Computed values

Formula & Case & Theory & Remark & Hafnium-177 hyperfine interaction tensor eigenvalue closest to zero [MHz] & ¹⁷⁷Hf HFC principal value A$_{ii}$ (second largest in magnitude) [MHz] & Principal component of A(¹⁷⁷Hf) with the largest absolute value [MHz] \\
\hline
m-hafnium oxide & carbon at the oxygen position (C$_\text{O}$), charge -1, spin 1/2, on the O site with 4 Hf at a mean 2.20 Å, about C1 symmetry, nucleus: Hf with 6 O at 2.04 to 2.27 Å and 1 C at 2.27 Å, 2.27 Å from the atom with the most spin & HSE06 & this charge is never the stable one; the isotropic part lacks core polarization & 118 & 120 & 174 \\